CH3CH* dissociation into CH3* and CH* on Ir(211) by r²SCAN+rVV10//rev-vdW-DF2 (remark: the same calculation in rev-vdW-DF2 missed its lab check) -> forward activation barrier from the adsorbed reactant 0.94 eV
the reaction CCHCHCHC(C)CC* → CCHCHCHCC* + C2* on Mo(321) by RPBE//rev-vdW-DF2 -> forward activation barrier from the adsorbed reactant 0.34 eV
dissociation of adsorbed MoF6 into adsorbed MoF5 and F on Mo/N-terminated β-Mo2N(001) by rev-vdW-DF2 (remark: this method missed its lab check; the barrier may be too low, as DFT didn't follow the whole path) -> forward activation barrier from the adsorbed reactant 0.13 eV, saddle-point energy with respect to the gaseous reactant -3.71 eV
reaction C2H2* → 2 CH* on Ni-terminated δ-Ni2Si(100) (axes b < a < c) by r²SCAN+rVV10//rev-vdW-DF2 (remark: the same calculation in rev-vdW-DF2 missed its lab check; the saddle has no imaginary mode on a rigid slab; the surface itself rearranges; the barrier may be too low, as DFT didn't follow the whole path) -> forward activation barrier from the adsorbed reactant 1.67 eV, saddle-point energy with respect to the gaseous reactant -0.70 eV
the reaction CH2NH* → CH2* + NH* on Si-terminated tetragonal WSi2(112) by optB88-vdW//rev-vdW-DF2 (remark: the same calculation in rev-vdW-DF2 missed its lab check) -> forward activation barrier from the adsorbed reactant 1.31 eV, saddle-point energy with respect to the gaseous reactant -0.52 eV
COOH* dissociation into CO* and OH* on Ru(10-11) by r²SCAN+rVV10//rev-vdW-DF2 (remark: the same calculation in rev-vdW-DF2 missed its lab check) -> forward activation barrier from the adsorbed reactant 0.59 eV
carbon-depositing step CCCC* → CCC* + C* on mixed aluminum/cobalt-terminated CoAl(110) by rev-vdW-DF2 (remark: this method missed its lab check) -> forward activation barrier from the adsorbed reactant 1.55 eV
MoSi2(10-11) surface reaction SiBrCl* → SiCl* + Br* (hexagonal crystal structure, Si-terminated slab) by RPBE//rev-vdW-DF2 (remark: the surface itself rearranges) -> forward activation barrier from the adsorbed reactant 0.37 eV
the reaction Al(N(CH3)2)(acac)* → Al(N(CH3)2)* + acac* on Al/Sc-terminated Al3Sc(111), acac: acetylacetonate by rev-vdW-DF2 (remark: this method missed its lab check; DFT didn't follow the whole path) -> forward activation barrier from the adsorbed reactant 0.95 eV
the reaction TiHF* → TiH* + F* on N/Ti-terminated TiN(100) by r²SCAN+rVV10//rev-vdW-DF2 (remark: the same calculation in rev-vdW-DF2 missed its lab check) -> forward activation barrier from the adsorbed reactant 1.63 eV
loss of one H atom from adsorbed CH2CCHCHCHCHCHCH to the surface, forming CHCHCHCHCHCHCCH* and H*, on Al-terminated CuAl2(001) (θ phase) by rev-vdW-DF2 (remark: this method missed its lab check) -> forward activation barrier from the adsorbed reactant 1.78 eV
surface step AlH3(N(CH3)3)* → AlH2(N(CH3)3)* + H* on the Rh(111) surface by rev-vdW-DF2 (remark: this method missed its lab check; it probably has a faster way to split) -> forward activation barrier from the adsorbed reactant 0.04 eV, saddle-point energy with respect to the gaseous reactant -3.98 eV